First-principles data

OH-terminated amorphous HfO₂ (6.7 OH nm⁻²), reaction O-H* + ZnEt2 → O-ZnEt* + C2H6 (ZnEt2 = diethylzinc) at a full inhibitor layer of aniline (bound by aniline + OH* → C6H6N* + H2O; 4.2 per nm²), supercell area of 1.19 nm² by r²SCAN+rVV10 (remark: one patch of a glass that a learned potential made) -> interatomic distance between the reacting hydrogen and carbon atoms at the transition state 1.46 angstrom, interatomic distance between the reacting zinc and oxygen atoms at the transition state 2.74 angstrom, interatomic distance between the reacting oxygen and hydrogen atoms at the transition state 1.29 angstrom, interatomic distance between the reacting zinc and carbon atoms at the transition state 2.10 angstrom
α-cristobalite SiO2(101) with 4.9 OCH3 per nm², reaction MoOCl4 → MoOCl4* (with its Mo=O added across a bond of the surface's Si, which opens), 1.63 nm² cell by optB88-vdW//r²SCAN+rVV10 (remark: not checked against measurements) -> E(adsorbed products) − E(separated reactants) 0.81 eV
W(110)-(2×1)-O (0.5 ML, threefold hollow sites), reaction [C6H5N]H* + Ru(EtCp)2 → [C6H5N]Ru(EtCp)* + EtCpH (Ru(EtCp)2 = bis(ethylcyclopentadienyl)ruthenium) at a full inhibitor layer of aniline (bound by aniline → C6H6N* + ½ H2; 3.5 per nm²), A = 1.70 nm², P = 10 Pa by transition-state theory on rev-vdW-DF2//r²SCAN+rVV10 (remark: not checked against measurements; from a constrained structure, not a true saddle; the final products' energy is unknown; with estimated vibrations) -> common logarithm of the net per-site reaction rate in s⁻¹ at 150 °C, competition from other reactions ignored -62.7, common logarithm of the net per-site reaction rate in s⁻¹ at 250 °C, competition from other reactions ignored -50.9, common logarithm of the net per-site reaction rate in s⁻¹ at 350 °C, competition from other reactions ignored -42.8
bare Ru(0001), reaction HfI4 → HfI3* + I* at a full inhibitor layer of ethanol (bound by EtOH → C2H5O* + ½ H2; 5.7 per nm²), 1.57 nm² cell, gas at 10 Pa by transition-state theory on rev-vdW-DF2//r²SCAN+rVV10 (remark: not checked against measurements; an inhibitor lifts off the surface, over an unknown barrier; from a constrained structure, not a true saddle; includes a rearrangement of the surface; other bonds change too; the inhibitors move aside, over an unknown barrier; the top may be a constrained point on the way into the layer; with estimated vibrations) -> log k (base 10, k in s⁻¹) for the surface reaction from the adsorbed state at 250 °C 0.9
pristine Cu(111), HfCl4 adsorbed on a full inhibitor layer of methanesulfonic acid (bound by MeSO3H → CH3SO3* + ½ H2; 5.4 per nm²), supercell area of 1.48 nm² by transition-state theory on optB88-vdW//r²SCAN+rVV10 (remark: not checked against measurements; the reference layer relaxed to a lower form; with estimated vibrations) -> decadic logarithm of the molecular desorption rate constant in s⁻¹ at 150 °C 4.3, decadic logarithm of the molecular desorption rate constant in s⁻¹ at 250 °C 6.7, decadic logarithm of the molecular desorption rate constant in s⁻¹ at 350 °C 8.3
TiN(111) surface with a full O monolayer at bulk-continuation N sites, one in three O present as O-H, reaction O-H* + HfCl4 → O-HfCl3* + HCl at a full inhibitor layer of 3-hexyne (bound by hexyne + H* → C6H11*; 3.1 per nm²), less one molecule per cell,, A = 1.62 nm², P = 10 Pa by transition-state theory on rev-vdW-DF2//r²SCAN+rVV10 (remark: not checked against measurements; with estimated vibrations) -> Arrhenius-form activation energy for release of the gaseous product from the surface at 250 °C 0.27 eV, lg(k_des/s⁻¹) for gaseous product desorption, T = 250 °C 11.8